compound; symmetry; case; functional; remark; result; expt.
thermal ALD of NiSi on Ni/Si-terminated NiSi(010) (axes b < a < c) from NiCp2, then SiH2I2; -; doses: 10 Pa for 2 s then 100 Pa for 10 s, with 5 s purges; a mean-field microkinetic model on r2SCAN+rVV10//rev-vdW-DF2 (worse than guessing on published processes); "this model missed its lab check; growth from the precursor alone may be false; the model has no sink for the precursor's carbon, so any that stays limits growth; some by-products' volatility is assumed; no growth of NiSi, with solid C favoured; that may be false, as this functional puts deposition too far uphill"; "net per-cycle Ni growth at 200 °C 0.00 atoms/nm²; net per-cycle Si growth at 200 °C 0.00 atoms/nm²"; -
Ge₃N₄ (germanium nitride); P6₃/m, no. 176; β-Si₃N₄ type, [101̄0] tension, other stress components relaxed; RPBE; the same calculation in r2SCAN missed its lab check; ideal tensile strength σ_ideal at the first Cauchy stress maximum 34.1 GPa; -
H interstitial in 4:1:1 (In:Ga:Sn) amorphous In-Ga-Sn oxide; -; EF − E_CBM = 0, Δμ = 0 with respect to ½H₂; DFT-HSE06; "a learned potential made the glass; not checked against measurements"; "σ(E_f) over sites, q = +1 0.25 eV; standard deviation of the formation energy over sites in charge state -1 (only hydride configurations counted for charge -1) 0.38 eV"; -
Bi; R-3m; (11-20) surface, A7 structure, 15.9 Å slab, relaxed in the 1×1 cell, cut between atomic planes 2.27 Å apart; DFT-r2SCAN; may depend on the slab's thickness; vacuum work function 4.29 eV; Bi (A7, R-3m): work function = 4.28 eV (thermionic)
CH₃CH₂OH* → CH₃CHOH* + H* on Ru(0001) at a MeCp precoverage of 1.9 nm⁻²; -; surface cell area 1.59 nm²; rev-vdW-DF2; -; "C-H bond length in the transition state (breaking bond) 1.53 Å; imaginary frequency of the transition state (magnitude, rigid slab) 898 cm^-1; net charge on the adsorbate at the saddle point (Bader partitioning) -0.20 e; zero-point energy correction to the forward activation energy -0.18 eV"; -
MoO₂Cl₂ adsorbate on an InP(100)-(2×2) slab ending in P dimers that each hold one H atom; -; associative (non-dissociative) adsorption at 0.72 nm⁻²; rev-vdW-DF2//r2SCAN+rVV10; not checked against measurements; electronic adsorption energy ΔE_ads, exothermic negative -0.99 eV; -
(101) face of alpha-cristobalite SiO₂ carrying 4.9 hydroxyls per square nanometre as single silanols; -; "C atom (in C5H5MgO3; bonded to H, O and 2 C; one of 2 alike) of the adsorbed product of the step O-Mg(C5H5)* + O3 → O-Mg(C5H5O3)* (earlier: MgCp2 binds at O-H and loses Cp as CpH), at a coverage of 0.61/nm²"; r2SCAN on r2SCAN+rVV10 geometries; the product may have lower forms; "initial-state Bader charge of C (no core hole) 0.40 e; q_Bader(C) with the core hole (hole charge included) -0.60 e; extra electrons in the adsorbate's Bader volumes with the core hole relative to the ground state (overestimate of charge transfer) 0.07; spread of initial-state C 1s binding-energy shifts over like sites (maximum minus minimum) 0.07 eV"; -
Si (silicon); -; complex formed by a substitutional Au impurity and a Na interstitial, charge-state-specific ground-state geometry; DFT-r2SCAN; the spin is unsure; "acceptor level (0/1-) above Ev 0.59 eV; shift per unit pressure of the (0/-1) defect level measured from the valence band edge, ET − EV 6 meV/GPa; linear pressure coefficient of E_CBM − ε(0/-1) -24 meV/GPa"; -
parallel bilayer of H-WTe2 on ZrS2 in AbC BcB stacking; -; atomic planes listed from the bottom, A/B/C for anions, layers strained to share one in-plane unit cell; optB86b-vdW; "not checked against measurements; rough, as the gap is nearly or fully closed"; "change in electrostatic potential from the bottom vacuum to the top vacuum 568.3 mV; ω_shear (rigid layers) 14.3 cm^-1; rigid-layer breathing mode frequency 32.7 cm^-1"; -
amorphous In-Ga-Zn-O (In:Ga:Zn = 3:2:1); -; "O atom (bonded to 2 In and 1 Ga; 3.86 Å from the defect) at an O vacancy (charge +2; the missing O was bonded to 1 In and 2 Ga; nearest metals Ga at 1.9 Å, Ga at 2.1 Å, In at 2.1 Å, In at 3.3 Å and Ga at 3.5 Å)"; HSE06 on r2SCAN geometries; "such values missed their lab check; a learned potential made the glass; includes a lasting rearrangement of the glass; the sign means little, as η is near 1"; NQCC C_Q for ¹⁷O 5.79 MHz; -
bimolecular gas-phase exchange AlH(CH₃)₂ + SiH(CH₃)₃ → AlH₂(CH₃) + Si(CH₃)₄; -; -; PW6B95-D3(BJ)//ωB97X-D3(BJ); not checked against measurements; activation enthalpy at 298 K relative to the separated reactants on the singlet surface 82.2 kJ/mol; -
antiparallel bilayer CdI₂-type ZnI₂, sliding AbC AcB → AbC BaC; -; atomic planes listed from the bottom, A/B/C for anions and a/b/c for cations; DFT (LDA); not checked against measurements; "EDW (shear wall, FK model) 0.480 eV/nm; FK-model line energy of a tensile stacking boundary 0.841 eV/nm; width of a tensile stacking boundary according to the Frenkel-Kontorova model 5.44 nm"; -